Computed values

With DFT (r2SCAN), we obtain for an O vacancy holding one H in amorphous In-Ga-Zn oxide (In:Ga:Zn = 5:1:6) (charge -1, with H bonded to In at 1.79 Å, and 2.47 Å from the nearest O) (remark: a learned potential made the glass; this method's wavenumbers just missed their lab check) a highest harmonic wavenumber of H of 1503 cm-1 and a Bader charge of H of -0.42 e.
With DFT (r2SCAN), we obtain for H_O (one H on an O site) in amorphous In-Ga-Zn oxide with In:Ga:Zn = 1:3:6 (defect charge +1, H bridging Ga and Zn at 1.63 and 1.74 Å respectively, H to nearest O 2.73 Å) (remark: a learned potential made the glass; this method's wavenumbers just missed their lab check) a highest harmonic wavenumber of H of 1707 cm-1 and a Bader charge of H of -0.44 e.
Calculations on interstitial H in amorphous In-Ga-Zn-O with an In:Ga:Zn atomic ratio of 3:1:1 (defect charge -1, H bridging In and Zn at 1.79 and 1.85 Å respectively, H to nearest O 2.42 Å) with DFT (r2SCAN) (remark: a learned potential made the glass; this method's wavenumbers just missed their lab check) yield a highest harmonic wavenumber of H of 1576 cm-1 and a Bader charge of H of -0.40 e.
With DFT (r2SCAN), we obtain for a V_O filled by one H in amorphous In-W-O, In:W = 14:1 (H bound to a pair of In atoms at distances of 1.76 and 2.29 Å, q = -1, no O closer to H than the one at 2.64 Å) (remark: a learned potential made the glass; this method's wavenumbers just missed their lab check) a highest harmonic wavenumber of H of 1673 cm-1 and a Bader charge of H of -0.43 e.
With DFT (r2SCAN), we obtain for a V_O filled by one H in amorphous Ga-Zn-O, Ga:Zn = 1:2 (H bound to a pair of Zn atoms at distances of 1.66 and 1.70 Å, q = -1, no O closer to H than the one at 2.61 Å) (remark: a learned potential made the glass; this method's wavenumbers just missed their lab check) a highest harmonic wavenumber of H of 1552 cm-1 and a Bader charge of H of -0.43 e.
With DFT (r2SCAN), we obtain for interstitial H in amorphous In-Ga-Zn-O with an In:Ga:Zn atomic ratio of 2:2:1 (defect charge -1, H bridging Zn and Ga at 1.68 and 1.69 Å respectively, H to nearest O 2.56 Å) (remark: a learned potential made the glass; this method's wavenumbers just missed their lab check) a highest harmonic wavenumber of H of 1588 cm-1 and a Bader charge of H of -0.43 e.
Calculations on a V_O filled by one H in amorphous Ga-Zn-O, Ga:Zn = 2:1 (q = -1, d(H–Ga) = 1.52 Å, d_min(H···O) = 2.54 Å) with DFT (r2SCAN) (remark: a learned potential made the glass; this method's wavenumbers just missed their lab check) yield a highest harmonic wavenumber of H of 2076 cm-1 and a Bader charge of H of -0.37 e.
With DFT (r2SCAN), we obtain for a-InGaZnO4:H_i (q = -1, d(H–Ga) = 1.54 Å, d_min(H···O) = 2.46 Å) (remark: a learned potential made the glass; this method's wavenumbers just missed their lab check) a highest harmonic wavenumber of H of 1984 cm-1 and a Bader charge of H of -0.38 e.
With DFT (r2SCAN), we obtain for H_O (one H on an O site) in amorphous In-Ga-Zn oxide with In:Ga:Zn = 1:1:4 (defect charge -1, H bridging In and Zn at 1.85 and 1.87 Å respectively, H to nearest O 2.56 Å) (remark: a learned potential made the glass; this method's wavenumbers just missed their lab check) a highest harmonic wavenumber of H of 1420 cm-1 and a Bader charge of H of -0.46 e.
With DFT (r2SCAN), we obtain for interstitial H in amorphous In-Ga-Zn-O with an In:Ga:Zn atomic ratio of 1:4:1 (defect charge -1, H bridging Ga and Zn at 1.66 and 1.84 Å respectively, H to nearest O 2.49 Å) (remark: a learned potential made the glass; this method's wavenumbers just missed their lab check) a highest harmonic wavenumber of H of 1536 cm-1 and a Bader charge of H of -0.46 e.
With DFT (r2SCAN), we obtain for a V_O filled by one H in amorphous In-Hf-O, In:Hf = 5:1 (H bound to a pair of In atoms at distances of 1.98 and 1.99 Å, q = -1, no O closer to H than the one at 2.47 Å) (remark: a learned potential made the glass; this method's wavenumbers just missed their lab check) a highest harmonic wavenumber of H of 1127 cm-1 and a Bader charge of H of -0.48 e.
Calculations on interstitial H in amorphous In-Zn oxide (In:Zn = 1:2) (charge -1, with H bonded to Zn at 1.63 Å, Zn at 1.84 Å, and 2.54 Å from the nearest O) with DFT (r2SCAN) (remark: a learned potential made the glass; this method's wavenumbers just missed their lab check) yield a highest harmonic wavenumber of H of 1472 cm-1 and a Bader charge of H of -0.43 e.
Calculations on interstitial H in amorphous In-Ga-Zn-O with an In:Ga:Zn atomic ratio of 4:1:1 (defect charge -1, H bridging Zn and In at 1.75 and 1.84 Å respectively, H to nearest O 2.51 Å) with DFT (r2SCAN) (remark: a learned potential made the glass; this method's wavenumbers just missed their lab check) yield a highest harmonic wavenumber of H of 1588 cm-1 and a Bader charge of H of -0.43 e.
Calculations on H interstitial in amorphous In-Ga-O (In:Ga = 1:5) (q = -1, d(H–Ga) = 1.53 Å, d_min(H···O) = 2.37 Å) with DFT (r2SCAN) (remark: a learned potential made the glass; this method's wavenumbers just missed their lab check) yield a highest harmonic wavenumber of H of 2073 cm-1 and a Bader charge of H of -0.37 e.
With DFT (r2SCAN), we obtain for interstitial H in amorphous In-Ga-Zn oxide (In:Ga:Zn = 3:2:1) (charge -1, with H bonded to Zn at 1.77 Å, In at 1.85 Å, and 2.52 Å from the nearest O) (remark: a learned potential made the glass; this method's wavenumbers just missed their lab check) a highest harmonic wavenumber of H of 1509 cm-1 and a Bader charge of H of -0.43 e.
With DFT (r2SCAN), we obtain for H interstitial in amorphous Ga-Zn-O (Ga:Zn = 1:5) (H bound to a pair of Zn atoms at distances of 1.65 and 1.71 Å, q = -1, no O closer to H than the one at 2.55 Å) (remark: a learned potential made the glass; this method's wavenumbers just missed their lab check) a highest harmonic wavenumber of H of 1656 cm-1 and a Bader charge of H of -0.46 e.
Calculations on interstitial H in amorphous In-Ga-Zn-O with an In:Ga:Zn atomic ratio of 3:1:2 (defect charge -1, H bridging In and Zn at 1.82 and 1.98 Å respectively, H to nearest O 2.65 Å) with DFT (r2SCAN) (remark: a learned potential made the glass; this method's wavenumbers just missed their lab check) yield a highest harmonic wavenumber of H of 1529 cm-1 and a Bader charge of H of -0.43 e.
With DFT (r2SCAN), we obtain for H interstitial in amorphous Ga-Zn-O (Ga:Zn = 1:1) (defect charge -1, H bridging Ga and Zn at 1.55 and 2.11 Å respectively, H to nearest O 2.28 Å) (remark: a learned potential made the glass; this method's wavenumbers just missed their lab check) a highest harmonic wavenumber of H of 2021 cm-1 and a Bader charge of H of -0.41 e.
With DFT (r2SCAN), we obtain for interstitial H in amorphous In-Sn-Zn-O with an In:Sn:Zn atomic ratio of 1:1:1 (defect charge -1, H bridging Sn and In at 1.72 and 2.40 Å respectively, H to nearest O 2.34 Å) (remark: a learned potential made the glass; this method's wavenumbers just missed their lab check) a highest harmonic wavenumber of H of 1850 cm-1 and a Bader charge of H of -0.37 e.
Calculations on H interstitial in amorphous In-Zn-O (In:Zn = 1:5) (defect charge -1, H bridging Zn and In at 1.71 and 1.87 Å respectively, H to nearest O 2.49 Å) with DFT (r2SCAN) (remark: a learned potential made the glass; this method's wavenumbers just missed their lab check) yield a highest harmonic wavenumber of H of 1556 cm-1 and a Bader charge of H of -0.44 e.
With DFT (r2SCAN), we obtain for H interstitial in amorphous In-Ga-O (In:Ga = 1:1) (defect charge -1, H bridging Ga and In at 1.60 and 1.92 Å respectively, H to nearest O 2.37 Å) (remark: a learned potential made the glass; this method's wavenumbers just missed their lab check) a highest harmonic wavenumber of H of 2012 cm-1 and a Bader charge of H of -0.49 e.
With DFT (r2SCAN), we obtain for an O vacancy holding one H in amorphous In-Ga-Zn oxide (In:Ga:Zn = 4:2:3) (charge -1, with H bonded to Zn at 1.64 Å, Zn at 1.89 Å, and 2.58 Å from the nearest O) (remark: a learned potential made the glass; this method's wavenumbers just missed their lab check) a highest harmonic wavenumber of H of 1470 cm-1 and a Bader charge of H of -0.48 e.
Calculations on a V_O filled by one H in amorphous In-Ga-O, In:Ga = 1:2 (defect charge +1, H bridging In and Ga at 1.85 and 1.87 Å respectively, H to nearest O 2.51 Å) with DFT (r2SCAN) (remark: a learned potential made the glass; this method's wavenumbers just missed their lab check) yield a highest harmonic wavenumber of H of 1512 cm-1 and a Bader charge of H of -0.48 e.
Calculations on H_O (one H on an O site) in amorphous In-Ga-Zn oxide with In:Ga:Zn = 1:2:1 (charge -1, with H bonded to In at 1.78 Å, Zn at 1.94 Å, Ga at 2.11 Å, and 2.36 Å from the nearest O) with DFT (r2SCAN) (remark: a learned potential made the glass; this method's wavenumbers just missed their lab check) yield a highest harmonic wavenumber of H of 1629 cm-1 and a Bader charge of H of -0.44 e.
Calculations on a-Ga2O3:H_i (q = -1, d(H–Ga) = 1.60 Å, d_min(H···O) = 2.52 Å) with DFT (r2SCAN) (remark: a learned potential made the glass; this method's wavenumbers just missed their lab check) yield a highest harmonic wavenumber of H of 1754 cm-1 and a Bader charge of H of -0.45 e.
With DFT (r2SCAN), we obtain for one H substituting for O in amorphous In2O3 (H bound to a pair of In atoms at distances of 1.89 and 1.91 Å, q = +1, no O closer to H than the one at 2.80 Å) (remark: a learned potential made the glass; this method's wavenumbers just missed their lab check) a highest harmonic wavenumber of H of 1469 cm-1 and a Bader charge of H of -0.43 e.
With DFT (r2SCAN), we obtain for a V_O filled by one H in amorphous In-Zn-O, In:Zn = 1:3 (H bound to a pair of In atoms at distances of 1.81 and 2.09 Å, q = +1, no O closer to H than the one at 2.38 Å) (remark: a learned potential made the glass; this method's wavenumbers just missed their lab check) a highest harmonic wavenumber of H of 1473 cm-1 and a Bader charge of H of -0.40 e.
With DFT (r2SCAN), we obtain for interstitial H in amorphous In-Ga-Zn-O with an In:Ga:Zn atomic ratio of 2:3:1 (defect charge -1, H bridging Ga and Zn at 1.70 and 1.77 Å respectively, H to nearest O 2.57 Å) (remark: a learned potential made the glass; this method's wavenumbers just missed their lab check) a highest harmonic wavenumber of H of 1578 cm-1 and a Bader charge of H of -0.48 e.
With DFT (r2SCAN), we obtain for interstitial H in amorphous In-Sn-Zn-O with an In:Sn:Zn atomic ratio of 3:1:2 (H bound to a pair of In atoms at distances of 1.77 and 1.94 Å, q = -1, no O closer to H than the one at 2.12 Å) (remark: a learned potential made the glass; this method's wavenumbers just missed their lab check) a highest harmonic wavenumber of H of 1642 cm-1 and a Bader charge of H of -0.36 e.
With DFT (r2SCAN), we obtain for interstitial H in amorphous In-Ga-Zn-O with an In:Ga:Zn atomic ratio of 2:1:2 (defect charge -1, H bridging In and Zn at 1.81 and 1.90 Å respectively, H to nearest O 2.53 Å) (remark: a learned potential made the glass; this method's wavenumbers just missed their lab check) a highest harmonic wavenumber of H of 1488 cm-1 and a Bader charge of H of -0.41 e.
With DFT (r2SCAN), we obtain for H_O (one H on an O site) in amorphous In-Ga-Sn oxide with In:Ga:Sn = 4:1:1 (defect charge +1, H bridging Ga and In at 1.65 and 2.12 Å respectively, H to nearest O 2.68 Å) (remark: a learned potential made the glass; this method's wavenumbers just missed their lab check) a highest harmonic wavenumber of H of 1546 cm-1 and a Bader charge of H of -0.46 e.
With DFT (r2SCAN), we obtain for an O vacancy holding one H in amorphous Ga-Zn oxide (Ga:Zn = 5:1) (charge -1, with H bonded to Ga at 1.67 Å, Ga at 1.86 Å, and 2.45 Å from the nearest O) (remark: a learned potential made the glass; this method's wavenumbers just missed their lab check) a highest harmonic wavenumber of H of 1558 cm-1 and a Bader charge of H of -0.46 e.